Simulation summary

According to r2SCAN+rVV10, the band of the Hf-Cl stretch of Cl bonded to Hf (one mode per cell) at the reacting site after the step Zr-O-H* + HfCl4 → Zr-O-HfCl3* + HCl (earlier: ZrCl4 binds at O-H and loses Cl as HCl, then H2O replaces the grafted group's Cl with OH, releasing HCl (three times)) on low-cristobalite SiO2(101) (single-silanol coverage: 4.9 nm⁻²) (1.6 nm² cell) (remark: the product may have lower forms; less sure, as it couples to atoms that were held) has a relative weight of the specified vibration in the band of 65 %.